Simulation summary

ordered K2LiAl0.5Ga0.5P2 in I222, No. 23, -0.75% (001) biaxial strain by HSE06 => computed smallest direct gap 2.620 eV, strain energy E_s 0.613 meV/atom, mean in-plane stress (negative in compression) -0.511 GPa
CsMg2I5 in C2, No. 5 by GAM => computed smallest direct gap 3.266 eV
Pb3HgTe4 in P1, No. 1 by SCAN => computed smallest direct gap 0.860 eV
La3NbO7 in Cmcm, No. 63, +2.4% shear, axes [001] and [100] by HSE06 => computed smallest direct gap 4.599 eV, strain energy E_s 2.491 meV/atom, shear stress component 2.230 GPa
Cd2Zn4S2TeSe3 in Cm, No. 8, -2% uniaxial strain parallel to [001] by HSE06 => computed smallest direct gap 1.854 eV, strain energy E_s 2.231 meV/atom, uniaxial tensile stress (negative in compression) -1.325 GPa
TeAsI in P21/m, +2.4% biaxial strain in the (100) plane by CAM-B3LYP => computed smallest direct gap 3.444 eV
In4Al2Sb3As3 in P-4m2, +1.2% biaxial strain in the (001) plane by M08-HX => computed smallest direct gap 2.606 eV, median photon energy hν for optical transitions 6.295 eV
NaAg2PS4 in I-42m by HSE06@PBE => computed smallest direct gap 3.156 eV
CdZnS2 in P3m1 by PBE0@PBE => computed smallest direct gap 3.136 eV
In4AlAs5 in Cm, +0.75% biaxial strain in the (100) plane by r²SCAN => computed smallest direct gap 0.461 eV
C5H5ClIAs in P21/m, at 3 GPa by HSE06+D3(BJ) => computed smallest direct gap 2.961 eV
C8H8OS2 in P-1, No. 2 by rVV10 => computed smallest direct gap 1.951 eV
C20H16 in P-1, No. 2 by HSE06+D3 => computed smallest direct gap 3.826 eV
Cs2PdZnBr6 in I4/mmm, No. 139 by DD-r2SCANH => computed smallest direct gap 3.144 eV, median photon energy hν for optical transitions 9.234 eV
ScInAl2N4 in C2/m by DD-r2SCANH => computed smallest direct gap 3.459 eV
LiCdBN2 in I-4m2, No. 119 by HSEsol => computed smallest direct gap 3.540 eV, direction-averaged hole mass m_h (harmonic mean) 0.831 mₑ, Hill shear modulus 21.23 GPa, E_VRH 58.96 GPa, single-crystal elastic constant C11 115.0 GPa, single-crystal elastic constant C12 58.45 GPa
YSc2Al2N5 in C2/m, No. 12, (001)-plane biaxial strain: +1%, cell clamped out of plane by SCAN => computed smallest direct gap 1.591 eV
La2SiBr2 in R-3m, No. 166 by r2SCAN+D3(BJ) => computed smallest direct gap 0.607 eV
LiAgAl2Sn2Se8 in Imm2, No. 44, +0.5% uniaxial strain parallel to [001] by HSE12s => computed smallest direct gap 0.895 eV, median photon energy hν for optical transitions 5.352 eV
stannite Cu2ZnSiTe4 in I-42m, No. 121, +2.4% (001) biaxial strain by r²SCAN => computed smallest direct gap 0.418 eV; vs expt.: unstrained Cu2ZnSiTe4 (stannite, I-42m): band gap = 1.47 eV (300 K, direct)
BaSrGeS4 in P21/m, No. 11 by rVV10 => computed smallest direct gap 2.519 eV
C14H8S2 in P21/c, No. 14 by GW (G₀W₀@PBEsol) => computed smallest direct gap 4.324 eV
K4Cd4As2BiSb in I4mm, No. 107, -1.2% (110) biaxial strain by HSEsol => computed smallest direct gap 0.488 eV
BaB2O3F2 in P31m, No. 157, constrained to the PbB2O3F2 lattice by r2SCAN+rVV10 => computed smallest direct gap 8.547 eV